Computed values

Within HSE06, Se on C's site in 4H-SiC in P63mc (4H polytype, charge +1, spin 1/2, on the hexagonal site of C, about Cs symmetry, nucleus: C with 4 Si at 1.84 to 1.89 Å, 1.84 Å from the atom with the most spin) is found to have an isotropic HFCC for ¹³C of 49.9 MHz, a ¹³C anisotropic hyperfine parameter b (A∥ = a + 2b) of 0.94 MHz, a Voronoi spin population of the atom of 0.029 electrons, a s-orbital spin population in the atom's PAW sphere of 0.007 electrons and a p-orbital spin population in the atom's PAW sphere of 0.002 electrons.
a NH-decorated O vacancy near the interface of orthorhombic HfO2(100) on an amorphous SiO2 layer (within orthorhombic-phase HfO2 at a distance of 0.7 Å from interface 1) was studied in HSE06 (remark: one site in one model; the passivant doesn't stay bonded at the defect; its depth differs with its charge), where its total spin magnetisation in charge state +3 equals 1 Bohr magnetons and its largest local magnetic moment by Hirshfeld analysis, on N, charge state +3 equals 0.62 Bohr magnetons.
the m-WO3(001)-supported Co_2 cluster (bare support) (most favorable adsorption geometry found, cluster unreacted with the surface) was studied in rev-vdW-DF2 (remark: the same calculation in r2SCAN+rVV10 missed its lab check; may include a change of the surface itself; an atom lies within the surface), where its island binding energy per atom with respect to well-separated adatoms (> 0 if bound) equals -0.01 eV and its energy cost of splitting off one atom as an isolated adatom equals -0.02 eV.
Within ωB97X-D3(BJ), the reactant complex of the protolysis reaction V(N(CH3)2)4 + CH3OH → V(N(CH3)2)3(CH3O) + HN(CH3)2 in the gas phase (total electron spin 1/2) is found to have a S − S(separated reactants) at 298 K and 1 bar of -136.7 J/(mol K), a sum of Hirshfeld charges on the atoms of the first reactant of 0.08 e and a total spin population on the atoms of the first reactant of 1.00.
Within TASK on r²SCAN geometries, ZnO (P63mc) with Mn on 1.39% of the Zn sites (5.9×10²⁰ cm⁻³) (periodic array of neutral dopants, at the undoped r2SCAN lattice, no spin-orbit coupling) (remark: not checked against measurements; one dopant per cell can't show mixed charge states) is found to have a ratio of free-carrier concentration in the host bands to dopant concentration of 0.00.
grain-boundary diffusion of Al along the (10-11)[1-210] symmetric tilt boundary of hcp Ru was studied in r²SCAN (remark: this method missed its lab check), where its E_seg relative to the most stable bulk Ru site (negative = bound) equals -0.51 eV.
Within r²SCAN + one-dimensional multiphonon theory with HSE06 coupling, the B-Fe pair (BGa–FeGa) in wurtzite gallium mononitride (M_tot = 4 μ_B at q = +1, M_tot = 5 μ_B at q = 0) (remark: may be a broken-symmetry spin state; from an extrapolated curve; such values missed their lab check badly, and real capture can be far faster) is found to have a direct multiphonon hole capture cross-section at 300 K, charge state 0 of 4.5e-17 cm².
Within PBEsol, the band of the antisymmetric deformation of CH3 bonded to Si (6 modes per cell) at the reacting site after the step Si-H* + SiMe3(NMe2) → Si-SiMe3* + HNMe2 on hydrogen-terminated Si0.5Ge0.5(100) (2×1 reconstruction, one hydrogen atom at each end of every dimer) (A_cell = 1.2 nm²) (remark: not checked against measurements; one random arrangement of the alloy; the product may have lower forms) is found to have an infrared intensity per cell for polarization perpendicular to the surface of 6.4 km/mol.
Within r²SCAN, O diffusion along the Σ27 (115)[1-10] symmetric tilt grain boundary in fcc Cu (remark: this method missed its lab check) is found to have an Arrhenius activation energy for diffusion along [1-10], including any point-defect formation term of 0.39 eV, an Arrhenius activation energy for diffusion along [55-2], including any point-defect formation term of 1.27 eV, a minimum activation energy over directions, referenced to bulk diffusion of -0.21 eV and an activation energy in the easiest direction minus the bulk value, plus the segregation energy of -1.00 eV.
C on Bi's site in rhombohedral Bi2Se3 in R-3m was studied in HSE06, where its C–Se nearest-neighbour bond length for charge +1 equals 1.86 Å and its distance of the C atom from the lattice site, charge +1 equals 1.21 Å.
a free-standing (100) slab of nonpolar orthorhombic (Pbcn) HfO2 with 5 cation layers (bare slab, Miller indices for a 4.9 × 5.7 × 5.2 Å cell) was studied in PBEsol on r²SCAN+rVV10 geometries (remark: not checked against measurements; it may have no barrier to the lower form; only metastable), where its specific surface energy (mean of both faces) equals 1.93 J/m2, its ΔE vs. bulk monoclinic (P21/c) equals 849.1 meV per cation and its absolute difference in E_vac between the top and bottom surfaces equals 0.00 eV.
Sc at the Os position (ScOs) in intermetallic OsAl in Pm-3m, no. 221 was studied in r²SCAN (remark: not checked against measurements), where its defect formation energy of dissolved Sc, chemical potentials fixed by bulk Sc and bulk Os equals 0.11 eV.